First-principles data

| formula | symmetry | system | theory | remark | result |
|---|---|---|---|---|---|
| ordered MgS0.6Te0.4 | I-4m2 | - | MACE-MPA-0 (machine-learned potential) | without LO-TO splitting | highest zone-center phonon frequency 349 cm-1 |
| V2W2C3 | Imm2 | - | DFT (PBEsol) | without LO-TO splitting | highest zone-center phonon frequency 786 cm-1 |
| CaCdAsH | P6_3mc | +1.5% uniaxial strain along [11-20] | DFT (PBEsol) | doubtful | mean electronic relative permittivity 9.722; long-wavelength refractive index (mean over directions) 3.118 |
| MgAg2SnS4 | P-42m | -3% biaxial strain in the (001) plane, other dimensions held | PET-OMat-S (machine-learned potential) | without LO-TO splitting | highest zone-center phonon frequency 367 cm-1 |
| Ti3Si4C7 | R3m | -2% biaxial strain in the (10-10) plane | r2SCAN meta-GGA | - | lattice constant c 54.52 Å; density 3.614 g/cm³; mean distance to the nearest neighbour 1.903 Å; shortest distance from Ti to its first shell of neighbours 1.957 Å; longest distance from Ti to its first shell of neighbours 2.049 Å; strain normal to the (10-10) plane 1.130 % |
| BaTiMnSb2O | Pmmm | - | BEEF-vdW | doubtful: it includes the strain energy of another functional's geometry | formation energy -1.11 eV/atom |
| LaInSe3 | P21/m | on the lattice of YInSe3 | DFT (PBEsol) | - | mean electronic relative permittivity 7.704; long-wavelength refractive index (mean over directions) 2.776 |
| CsNaS | P4_2/mmc | - | PET-OMAD-S (machine-learned potential) | without LO-TO splitting | highest zone-center phonon frequency 209 cm-1 |